Computed values

Compound; System; Method; Remark; Result
clean C54 TiSi2(001) surface; "N atom (bonded to N, and to Si and 2 Ti of the surface; one of 2 alike) of intact adsorbed N2, surface coverage 0.64 nm⁻²"; RPBE ΔSCF on r2SCAN+rVV10 geometries; "its lab check passed, but had no case like this; the thin slab distorts; the surface is metastable, as it has a lower form; a bond of the surface opens"; binding energy of the N 1s photoemission line (zero at the Fermi level, calibrated using one measured line) 398.10 eV
amorphous SiO2 bearing 4.1 OH groups per square nanometer; "N atom (in a molecule with no bond to the surface; bonded to 2 C and Si; accepting an H bond from O; one of 2 alike) of intact adsorbed SiH(NMe2)3, surface coverage 0.69 nm⁻²"; r2SCAN ΔSCF on r2SCAN+rVV10 geometries; "its lab check passed, but had no case like this; one small patch, and a learned potential made the glass; the surface is metastable, as it has a lower form"; N 1s XPS peak position on a binding-energy scale zeroed at the adsorbate-free surface's vacuum level and calibrated with one measured line 404.35 eV
amino-functionalized (001) facet of monoclinic-phase HfO2, carrying 3.8 NH2 bridges and 3.8 OH bridges per nm²; "surface N atom (bonded to H and 2 Hf, and to Hf of the adsorbate; 0.1 Å below the adsorbate-free surface's top heavy atom) beside the adsorbed product of the step N-H* + Hf(NMe2)4 → N-Hf(NMe2)3* + HNMe2, surface coverage 0.95 nm⁻²"; HSE06 ΔSCF on r2SCAN+rVV10 geometries; "its lab check passed, but had no case like this; the surface is metastable, as it has a lower form; the product may have lower forms"; N 1s XPS peak position on a binding-energy scale zeroed at the adsorbate-free surface's vacuum level and calibrated with one measured line 400.78 eV
OH/NH-terminated β-Si3N4(0001) with 6.0 OH nm⁻² and 6.0 NH nm⁻²; "N atom (in C6H18HfN3; bonded to 2 C and Hf; one of 3 alike) of the adsorbed product of the step O-H* + Hf(NMe2)4 → O-Hf(NMe2)3* + HNMe2, surface coverage 0.67 nm⁻²"; HSE06 ΔSCF on r2SCAN+rVV10 geometries; "its lab check passed, but had no case like this; the surface is metastable, as it has a lower form; the product may have lower forms"; "N 1s XPS peak position on a binding-energy scale zeroed at the adsorbate-free surface's vacuum level and calibrated with one measured line 403.33 eV; ΔBE(N 1s) vs. the substrate peak 0.43 eV"